We ran MS-PBEl on the neutral Hf vacancy (site 2 of 2) in Hf₃ZrNb₂N₆ in P6̄m2, hexagonal (48 atoms per supercell) and found that its mean density of states in a window of roughly ±0.4 eV centred on E_F is 0.332 states/eV per atom.
We ran HISS on FeCoNi₃Pt₃ in C2/m, monoclinic and found that its cell volume per atom is 14 A^3/atom.
When WSiC₂ in R3m, rhombohedral is calculated with PBEsol, the mean density of states in a window of roughly ±0.2 eV centred on E_F is 0.411 states/eV per atom, the mean carrier speed at the Fermi energy is 3.432 10⁵ m/s, the G_VRH is 114.7 GPa, the Young's modulus (Voigt–Reuss–Hill average) is 295.8 GPa, the elastic stiffness constant C11 is 428.8 GPa and the elastic stiffness constant C12 is 138.7 GPa.
We ran r²SCAN on CrMnRuAs(110) in F4̄3m, cubic (8.3 Å thick film) and found that its mean NN distance is 2.561 Å, its slab thickness between the outermost nuclei is 7.088 Å and its closest atom–atom distance is 2.482 Å.
We ran MACE-MPA-0 (machine-learned potential) on the neutral Mo vacancy (next to 1 Mo, 4 Ta and 3 W) in Ta₃W₂Mo₄ in P3̄m1, trigonal (36-atom supercell, elemental reference states) and found that its energy of formation is 3.7 eV.
We ran LDA on Au₂SnSb(101̄0) in R3̄m, rhombohedral (11.7 Å thick film) (remark: doubtful) and found that its mean density of states in a window of roughly ±0.2 eV centred on E_F is 0.392 states/eV per atom.
When Ba₃RuN₃ in P6₃/m, hexagonal is calculated with PBEsol, the mean density of states in a window of roughly ±0.4 eV centred on E_F is 0.750 states/eV per atom.
We ran r²SCAN on the (110) surface of MgNbPt2 in P4/mmm (8.1 Å film) and found that its electron work function is 4.5 eV.